Computed values

With harmonic transition-state theory on r2SCAN+rVV10//rev-vdW-DF2, we obtain for the H2O(a) + O(a) → 2 OH(a) step at the iridium (211) surface (remark: the same calculation in rev-vdW-DF2 missed its lab check on barriers) a lg(k_f/s⁻¹) at 200 °C, site-normalised, unit coverages of 8.5, a lg(k_f/s⁻¹) at 300 °C, site-normalised, unit coverages of 9.1, a lg(k_f/s⁻¹) at 400 °C, site-normalised, unit coverages of 9.4 and a log10(k_rev/s⁻¹) at 300 °C, per site at unit coverages of 5.7.

Calculations on an In atom (with a share of the trapped electrons; neighbours O at 2.09, 2.11, 2.14 and 2.33 Å; nearest metal Ga at 2.63 Å; 1.98 Å from the defect) at an O vacancy holding one H (charge -1; as H on metal; the missing O was bonded to 2 In, 1 Ga and 1 Zn; nearest metals Zn at 1.7 Å, Ga at 1.7 Å, In at 2.0 Å, In at 2.3 Å and Zn at 3.2 Å) in a-InGaZnO4 obtained at a quenching rate of 3 K ps⁻¹ with LAK ΔSCF on r2SCAN geometries (remark: not checked against measurements; a learned potential made the glass; it may ionize in a larger cell; metals trap two of the electrons, and in HSE06 such forms are almost never as stable as charge +1; without the cell's charged background, about 0.2 eV higher per unit of positive charge) yield an In 3d core-level binding energy shift relative to the In average in the defect-free film of -0.53 eV.

With r2SCAN on HSE06 geometries, we obtain for C on O's site next to Sn on Si's site in α-quartz SiO2 [P3221] (charge -1, spin 1/2, about C1 symmetry, nucleus: Si with 3 O at 1.62 to 1.65 Å and 1 C at 1.78 Å, 1.78 Å from the atom with the most spin) (remark: the isotropic part lacks core polarization) an isotropic hyperfine constant a(²⁹Si) of 41.5 MHz and an anisotropic part b of the silicon-29 hyperfine interaction (where A∥ = a + 2b) of -2.69 MHz.

With PBEsol ΔSCF on r2SCAN+rVV10 geometries, we obtain for a surface Cu atom (bonded to 9 Cu, and to F of the adsorbate; level with the adsorbate-free surface's top heavy atom; one of 3 alike) beside intact adsorbed MoF6 on pristine copper (111) substrate (θ = 1.14 nm⁻²) (remark: its lab check passed, but had no case like this) a Cu 2p3/2 binding energy (referenced to the Fermi level, calibrated to one measured line) of 932.29 eV and a ΔBE(Cu 2p3/2) vs. the substrate peak of -0.52 eV.